{"compound": "CuPd7P2", "space_group": "I4/mmm", "method": "r2SCAN", "Fermi-level density of states [per eV per atom]": 0.45}
{"compound": "Al2Th", "space_group": "Fd-3m", "method": "r2SCAN", "minimum Al–Al interatomic distance [Å]": 2.84, "dNN(Th–Al) [Å]": 3.33}
{"compound": "Al5Pd4La2", "space_group": "Fmmm", "method": "r2SCAN", "average La Bader charge [e]": 1.52, "average Pd Bader charge [e]": -2.08, "average Al Bader charge [e]": 1.05}
{"compound": "SnZnP4O12", "space_group": "C2/c", "method": "r2SCAN shifted to the HSE06 gap", "threshold energy for direct absorption of 1 per micrometer [eV]": 5.22, "theoretical absorption onset relative to the band gap [eV]": 0.30, "threshold energy for direct absorption of 10 per micrometer [eV]": 5.63, "direct absorption coefficient at 589 nm [per μm]": 0.00, "photovoltaic efficiency limit of a 0.5 μm film from direct optical transitions [%]": 0.0}
{"compound": "Na2FeU2(C2O4)6·4H2O", "space_group": "P-1", "method": "r2SCAN+U", "H 1s electron count per atom (filled states)": 0.3, "H 1s-band center vs. VBM (occupied states) [eV]": -8.63, "C 2p electron count per atom (filled states)": 1.4, "C 2p-band center vs. VBM (occupied states) [eV]": -6.74, "O 2p electron count per atom (filled states)": 4.6, "O 2p-band center vs. VBM (occupied states) [eV]": -4.83}
{"compound": "Al2Ti4CO", "space_group": "P-3m1", "method": "r2SCAN", "Im ε_inter at ħω = 0.5 eV": 54, "Im ε_inter at ħω = 0.75 eV": 42, "Im ε_inter at ħω = 1 eV": 34, "Im ε_inter at ħω = 1.25 eV": 31, "Im ε_inter at ħω = 1.5 eV": 24, "Im ε_inter at ħω = 2 eV": 18}
{"compound": "CuPtSrGe2", "space_group": "I-4m2", "method": "r2SCAN", "energy width ΔE of the hyperbolic window [eV]": 0.00, "interband ε2 averaged over 800–2500 nm": 18}
{"compound": "Ba2PaOsO8", "space_group": "P-1", "method": "r2SCAN", "largest spin magnetic moment in an atom-centered sphere [Bohr magnetons]": 0.33}
{"compound": "C15H12BrNO2S", "space_group": "P-1", "method": "r2SCAN+rVV10", "energy separation between the two highest valence bands [eV]": 0.13}
{"compound": "Fr2Mn3Cl8", "space_group": "C2/m", "method": "r2SCAN+U+rVV10", "TN [K]": 4.1, "MFA critical temperature Tc [K]": 13, "paramagnetic Curie–Weiss temperature [K]": 8.0, "spin wave (SW) bandwidth WSW [meV]": 2.5, "largest spin-wave velocity [km/s]": 0.23}
{"compound": "Ga3AuHf2", "space_group": "Cm", "method": "r2SCAN", "compression modulus [GPa]": 134}
{"compound": "Ir3Rh3Mg2B4", "space_group": "Pm", "method": "r2SCAN", "Rh 4d electron count per atom (filled states)": 8.3, "barycentre of the filled part of the Rh 4d band referenced to the Fermi energy [eV]": -3.33, "Ir 5d electron count per atom (filled states)": 8.0, "barycentre of the filled part of the Ir 5d band referenced to the Fermi energy [eV]": -3.62, "B 2p electron count per atom (filled states)": 2.5, "barycentre of the filled part of the B 2p band referenced to the Fermi energy [eV]": -4.96}